DFT results

Compound & Space group & Case & Method & Surface energy [J m⁻²] \\
\hline
W3Tc & Fm-3m & (331) surface & r²SCAN & 3.44 \\